* cesium silver indium chloride double perovskite [No. 225], +4.5% biaxial strain parallel to (001), zero out-of-plane strain: PW91 computed smallest direct gap 1.104 eV